Crystal  Symmetry  System  Method  Remark  Result
wurtzite GaN with Ca on 25% of the cation sites and Si on 25% of the cation sites  -  stress-free, one quasi-random Ga24Ca12Si12N48 cell, lowest unconstrained path found for polarization reversal in 48 formula units  LDA  not checked against measurements  switching barrier 58.7 meV per formula unit
HfSi2  Cmcm  interstitial Si  RPBE + transition-state theory with r²SCAN vibrations  the same calculation in r2SCAN missed its lab check on diffusion in compounds  log10 of the defect's own diffusion coefficient in cm²/s at 300 °C (along b) -11.3
a-InGaZnO4 (cooling rate 3 K/ps)  -  Zn atom (bonded to 3 O and 1 H; to 4 O without the defect; 2.04 Å from the defect) at interstitial H (charge -1; as H on metal; nearest metals Ga at 1.6 Å, Zn at 2.0 Å, Ga at 2.7 Å, Ga at 2.8 Å and Zn at 3.0 Å)  r²SCAN  such values missed their lab check; a learned potential made the glass; usually not the lowest form at this charge  quadrupole coupling C_Q of ⁶⁷Zn 38.0 MHz; field-gradient asymmetry η 0.73
gaseous Sn2(OiPr)2Cl2  -  from the crystal with space group P21/c, 2 formula units per primitive cell  rev-vdW-DF2  -  dipole moment 0.00 D; lowest harmonic wavenumber 14 cm-1; mean Sn-Cl bond length 2.444 Å; mean Sn-O bond length 2.171 Å
Ir(C2H5)(CO)3 adsorbed on Al/Ir-terminated IrAl(110)  -  -  rev-vdW-DF2  -  shortest bond from adsorbate Ir to surface Al 2.43 Å; shortest bond from adsorbate Ir to surface Ir 2.83 Å; shortest bond from adsorbate C to surface Ir 1.91 Å; longest Ir-C bond length within the adsorbate 2.34 Å; C-C bond length within the adsorbate 1.52 Å; longest C-O bond length within the adsorbate 1.18 Å
hydroxylated monoclinic ZrO2(-111) (4.5 bridging OH per nm²) with adsorbed NH  -  coverage 0.75 per nm², intact  r²SCAN+rVV10  -  shortest bond from adsorbate N to surface Zr 2.23 Å; shortest bond from adsorbate N to surface O 1.49 Å; largest change in N-H bond length on adsorption -0.021 Å
the reaction Mo(NH2)(OH)* → Mo(NH2)* + OH* on Mo/N-terminated β-Mo2N(001)  -  -  optB88-vdW//rev-vdW-DF2  this method puts whole depositions too far uphill; the program warned about an electronic state  reaction energy (each species adsorbed separately) 1.13 eV
MoCl5(ads) on Mo(321)  -  -  detailed balance with unit sticking on rev-vdW-DF2  this method missed its lab check on binding energies; some starts fell apart, so it may be short-lived  log10 of the desorption rate constant in s⁻¹ (200 °C) -55.7; log10 of the desorption rate constant in s⁻¹ (300 °C) -42.9; log10 of the desorption rate constant in s⁻¹ (400 °C) -33.9
amorphous TiO2 surface bearing 4.1 OH groups per nm²  -  reaction O-H* + TiCl4 → O-TiCl3* + HCl at a full inhibitor layer of butanethiol (bound by BuSH + OH* → C4H9S* + H2O; 2.7 per nm²), less one molecule per cell,, 1.46 nm² cell, gas at 10 Pa  transition-state theory on optB88-vdW//r²SCAN+rVV10  not checked against measurements; a higher saddle may lie on the way; an unconfirmed saddle; one patch of a glass that a learned potential made; with estimated vibrations  Arrhenius activation energy of the reaction from the adsorbed state (250 °C) 0.79 eV; log10 of the rate constant of the reaction from the adsorbed state in s⁻¹ (250 °C) 5.5; log10 of the reverse rate constant in s⁻¹ (250 °C) 12.9; log10 of the reaction probability per collision (250 °C) 0.0
α-Al2O3  -  (Vac_Al–H_i) defect complex, charge 0, spin 1, about C1 symmetry, nucleus: O with 3 Al at 1.87 to 1.99 Å, with the most spin  HSE06  the ground state is unsure  net p spin on the atom (in its PAW sphere) 0.654 electrons
isolated Na⁰–Mg⁰ atom pair  -  lowest electronic state found, relative to the separate atoms  scalar-relativistic MP2  not checked against measurements  interaction energy (0.1 Å apart) 9933.0 eV; interaction energy (0.125 Å apart) 6979.0 eV; interaction energy (0.15 Å apart) 5165.2 eV; interaction energy (0.2 Å apart) 3109.4 eV; interaction energy (0.25 Å apart) 1989.5 eV; interaction energy (0.3 Å apart) 1320.1 eV
clean (110) surface of tungsten  -  C atom (bonded to H, 2 C and Ru; C-C 1.41 to 1.43 Å, C-Ru 2.32 Å; one of 2 alike) of intact adsorbed Ru(EtCp)2, coverage 0.88 per nm²  r²SCAN ΔSCF on r²SCAN+rVV10 geometries  not checked against measurements; partly dissociated, with a bond stretched by over 18%  core-level C 1s binding-energy shift (relative to C bonded to H, 2 C and Ru in gaseous Ru(EtCp)2, 1.43, 1.43 and 2.18 Å from its heavy neighbours, after adding the adsorbate-free surface's work function) -0.27 eV; initial-state part of the C 1s shift (relative to C bonded to H, 2 C and Ru in gaseous Ru(EtCp)2, 1.43, 1.43 and 2.18 Å from its heavy neighbours, after adding the adsorbate-free surface's work function) 1.94 eV; final-state (screening) part of the C 1s shift (relative to C bonded to H, 2 C and Ru in gaseous Ru(EtCp)2, 1.43, 1.43 and 2.18 Å from its heavy neighbours, after adding the adsorbate-free surface's work function) -2.21 eV
α-cristobalite SiO2(101) with 4.9 F per nm², after adsorbing 2.5 HF per nm²  -  1.63 nm² cell  HSE06//r²SCAN+rVV10  a rebuilt layer, which a real surface needn't reach  highest occupied level of the slab's upper half (relative to vacuum) -10.24 eV; lowest unoccupied level of the slab's upper half (relative to vacuum) -2.09 eV
hydrogen-free a-SiOC containing 9 at.% carbon (Si42C10O64 cell)  -  reaction Si-C + H2 → Si-H + H-C of one molecule with one Si-C bond, at one 1.89 Å bond picked as typical, with the attacked Si bonded to 3 O and 1 C, and the leaving C to 4 Si at angles of 107°, 114° and 117° to the bond  r²SCAN on r²SCAN+rVV10 geometries  barely checked against measurements; the glass is a bond-switching model; other bonds change too; probably about 0.2 eV too low, to judge by coupled cluster on molecules  transition-state energy (relative to the free gas and the empty glass) 3.22 eV; activation barrier (from the molecule's lowest state beside the bond) 3.26 eV
pristine TiN(100)  -  reaction Ru(EtCp)2 → C14H17Ru* + H* (by C-H scission, on the surface's metal atoms; Ru(EtCp)2 = bis(ethylcyclopentadienyl)ruthenium) at a full inhibitor layer of butylamine (bound by BuNH2 → C4H10N* + ½ H2; 5.6 per nm²), 1.78 nm² cell, gas at 10 Pa  transition-state theory on optB88-vdW//r²SCAN+rVV10  not checked against measurements; a higher saddle may lie on the way; assumes that the H is carried off; from a constrained structure, not a true saddle; its electronic state is in doubt; other bonds change too; with estimated vibrations  log10 of the net rate per site in s⁻¹, ignoring competing reactions (150 °C) -27.5; log10 of the net rate per site in s⁻¹, ignoring competing reactions (250 °C) -22.4; log10 of the net rate per site in s⁻¹, ignoring competing reactions (350 °C) -18.9
N_O in a-Ga2O3  -  at an O site originally bonded to Ga at 1.90 Å, Ga at 1.90 Å, Ga at 1.98 Å, Fermi level at the conduction band minimum, against ½N2 and ½O2  HSE06  a learned potential made the glass; not checked against measurements, and a related check on crystals missed; a single hole may be bound too weakly; one site in one model  formation energy (charge 0) 4.58 eV
the gas-phase reaction AlCl3(NHMe2) → AlCl3 + HNMe2  -  -  PBE0-D3(BJ)  this method missed its lab check  bond dissociation enthalpy at 298 K 181.3 kJ/mol; reaction entropy at 298 K and 1 bar 165 J/(mol K)
β-Si3N4(0001) with NH2 and NH coverages of 6.0 and 6.0 nm⁻²  -  band of the antisymmetric N-H stretch of weakly hydrogen-bonded NH2 bonded to Si (2 modes per cell) at the reacting site before the step N-H* + SiMe3Cl → N-SiMe3* + HCl, 1.5 nm² cell  rev-vdW-DF2  not checked against measurements  infrared intensity (per cell, field normal to the surface) 7.2 km/mol
h-BN  #194  Vac_B, at the measured lattice, charge -2, spin 1/2, about Cs symmetry, nucleus: B with 3 N at 1.40 to 1.49 Å, 1.4 Å from the atom with the most spin, mean of 2 alike  PBEsol on HSE06 geometries  -  isotropic ¹¹B hyperfine coupling a 11.7 MHz; axial ¹¹B hyperfine coupling b (A∥ = a + 2b) 4.76 MHz; quadrupole coupling eQVzz/h of ¹¹B 3.19 MHz; net spin on the atom (in its Voronoi cell) 0.015 electrons
pseudomorphic Cu on Rh(100)  -  3 monolayers  r²SCAN+rVV10  -  work function 4.55 eV; shortest distance from the first layer to substrate Rh 2.60 Å; Bader charge per atom of the first layer 0.09 e; magnitude of the top layer's Hirshfeld spin moment per atom 0.00 μB; top layer's d-band centre relative to the Fermi level -2.34 eV
gaseous GeF(OH)  -  name: fluoro(hydroxo)germanium  ωB97X-D3(BJ)  -  zero-point energy 0.422 eV
(111) surface of silicon with every outermost atom terminated by a single hydrogen atom  -  etch step (*Si)SiHCl2 + HF(g) → *SiH + SiHCl2F(g) (HF breaking the last Si-Si back bond), 1.15 nm² cell  r²SCAN+rVV10  -  change in the cell's outward dipole (at the transition state, from the surface before the step) -0.16 e Å; Hirshfeld charge of the reacting F atom (at the transition state) -0.14 e; Hirshfeld charge of the reacting H atom (at the transition state) 0.05 e; change in the cell's outward dipole (after the step, with any gaseous product gone, from the surface before the step) 0.16 e Å
Rh/InP(110) (single adatom, bare surface)  -  -  GGA-PBEsol  the same calculation in r2SCAN+rVV10 missed its lab check on barriers; it lies within the top layers, so is no ordinary adatom  hopping diffusion barrier in the easiest direction 0.572 eV; hopping diffusion barrier in the second easiest direction 1.812 eV
the gas-phase dissociation Pt(OH)⁺ → Pt + OH⁺  -  -  ωB97M-V//ωB97X-D3(BJ)  not checked against measurements; a ground state's spin is unsure  dissociation energy at 0 K 6.83 eV
dissociation of adsorbed CH3N into CH3* and N* on Al-terminated Al3Ta(110)  -  -  harmonic transition-state theory on r²SCAN+rVV10//rev-vdW-DF2  the same calculation in rev-vdW-DF2 missed its lab check on barriers  log10 of the forward rate constant in s⁻¹ (200 °C) -9.0; log10 of the forward rate constant in s⁻¹ (300 °C) -5.0; log10 of the forward rate constant in s⁻¹ (400 °C) -2.1; log10 of the backward rate constant in s⁻¹ (300 °C, per site at unit coverages) -3.4
thermal ALD of MoSi2 on Si-terminated tetragonal MoSi2(112) from MoCl4, then SiCl4, then H2  -  doses: 10 Pa for 2 s then 100 Pa for 10 s then 100 Pa for 10 s, with 5 s purges  a mean-field microkinetic model on RPBE//rev-vdW-DF2 (worse than guessing on published processes)  this model missed its lab check; some by-products' volatility is assumed; no growth of MoSi2; that may be false, as this functional puts deposition too far uphill; not yet steady  net Mo growth per cycle (200 °C) 0.00 atoms/nm²; net Si growth per cycle (200 °C) 0.00 atoms/nm²
Sr-doped rutile TiO2 with 1 Sr replacing Ti and 1 O vacancy per 16 formula units  -  lowest arrangement found, stress-free, space group Cm, the ideal rutile cell's axes a ≤ b  LDA  the same calculation in PBEsol on the r2SCAN+rVV10 structure missed its lab check; the rutile cell is partly reconstructed; the rutile cell can't hold a distortion that may lower it  optical permittivity along a 6.59; optical permittivity along b 6.59; optical permittivity along c 7.81
CO on unpassivated In0.5Ga0.5As(110)  -  coverage 0.69 per nm², intact  r²SCAN+rVV10  the alloy is an ordered stand-in  shortest bond from adsorbate C to surface Ga 2.19 Å; largest change in C-O bond length on adsorption 0.000 Å
Ru  P63/mmc  Cl on Ru's site  r²SCAN + defect scattering theory  -  residual resistivity in the dilute limit (averaged over directions) 9.51 μΩ cm per at.%; residual resistivity in the dilute limit (along a) 10.4 μΩ cm per at.%; residual resistivity in the dilute limit (along c) 7.62 μΩ cm per at.%
gas-phase ion-pair formation e⁻ + B(SiMe3)Cl2 → BCl2⁻ + SiMe3⁺ + e⁻  -  -  r²SCAN-D4//ωB97X-D3(BJ)  not checked against measurements  thermochemical threshold energy at 0 K 8.72 eV
SiO2 on Si(001) (model 3)  -  added F atom (bonded to 1 Si at 1.60 Å; 2.0 Å into the amorphous SiO2 from the interface) at a regular Si-Si bond with added F (charge -1; 0.4 Å into the Si from the interface) in a stack  HSE06 ΔSCF  atoms' shifts narrowly missed their lab check; one small model of the interface; the passivant doesn't stay bonded at the defect; the named bond stays whole, and another breaks  core-level F 1s binding energy (from the valence band maximum of Si, calibrated to one measured line) 685.20 eV
Ga2Se3 monolayer (α-In2Se3 prototype)  -  at -4% biaxial strain, in a form that is polar, but stacked as AbBaC, on the polar form's lattice  r²SCAN+rVV10  not checked against measurements  energy relative to the polar form 17.50 meV per 5-atom cell